## Cs₃AgCl₄ (space group Pm3̄m)
DFT (PBEsol) results
remark: doubtful: the cell and its end members may not have kept one structure
enthalpy of mixing ΔH_mix from the Fm3̄m end members CsCl and AgCl: 175.4 meV/atom